* cleavage of hydrogen from surface-bound CH3CHCH2, with CH3CHCH and H both staying adsorbed, on NiAl(100) terminated by aluminum: r2SCAN+rVV10//rev-vdW-DF2 (remark: the same calculation in rev-vdW-DF2 missed its lab check) activation barrier from the adsorbed reactant 1.26 eV, energy of the transition state relative to the gas-phase reactant -0.55 eV
* the reaction Ru(C2H5)Cp(CO)2* → Ru(C2H5)(CO)2* + (Cp)* on Ru(10-15) precovered with 8.9 CO per nm², 1.69 nm² cell: r2SCAN+rVV10//rev-vdW-DF2 (remark: the same calculation in rev-vdW-DF2 missed its lab check on clean surfaces' barriers; the barrier may be far too high, as the path may not begin at the reactant's lowest pose; DFT didn't follow the whole path) activation barrier from the adsorbed reactant 0.99 eV
* the reaction MoO2I* → MoOI* + O* on Mo(111): r2SCAN+rVV10//rev-vdW-DF2 (remark: the same calculation in rev-vdW-DF2 missed its lab check; a pose with a barely broken bond is lower) activation barrier from the adsorbed reactant 0.76 eV
* H2* dissociation to 2 H* on Cp/Ir(111) at 2.5 Cp/nm², slab cell with a surface area of 1.61 nm²: RPBE//rev-vdW-DF2 (remark: the saddle is mainly another motion than the bond's breaking) activation barrier from the adsorbed reactant 0.38 eV, reverse activation barrier from the separately adsorbed products 0.97 eV, energy of the transition state relative to the gas-phase reactant 0.38 eV
* dissociation of RhH(PF3)4* into RhH(PF3)3* and PF3* on the Rh(111) surface precovered with PF3 at 1.9 nm⁻², slab cell with a surface area of 1.57 nm²: RPBE//rev-vdW-DF2 (remark: the reactant is unbound in this method, so this means little; the top lies below the separated reactants or products) activation barrier from the adsorbed reactant -0.01 eV
* the reaction SiH3SiHSiH3* → SiH3SiH* + SiH3* on Ni/Si-terminated NiSi(010) (axes b < a < c): RPBE//rev-vdW-DF2 (remark: the surface itself rearranges; an adsorbate has partly split) activation barrier from the adsorbed reactant 0.23 eV
* SiH3Cl* → SiH3* + Cl* on the Si-terminated CoSi2(111) surface with 3.4 acac/nm² preadsorbed, 1.49 nm² cell, acac: acetylacetonate: optB88-vdW//rev-vdW-DF2 (remark: the same calculation in rev-vdW-DF2 missed its lab check on clean surfaces' barriers; the layer has a lower arrangement that the search missed; the surface itself rearranges; the layer rearranges into a higher form than its reference, and a lower one may exist; only an estimate, as no saddle converged) activation barrier from the adsorbed reactant 0.62 eV, energy of the transition state relative to the gas-phase reactant 0.30 eV